DFT results

RbBrCl2 (space group P63/mmc) was studied in PBEsol (remark: without LO-TO splitting), where its ω_max(Γ) equals 306 1/cm.

rhombohedral BaNiF₆ (space group R-3m) (-1% uniaxial strain along [1-100]) was studied in WC, where its computed direct band gap equals 1.452 eV.

Within PBEsol, rhombohedral KIrS₂ (space group R3m) is found to have a bulk modulus B of 77 GPa.

Within TM, cubic YRhTe (space group F-43m) is found to have an electron effective mass of 0.26 m_0.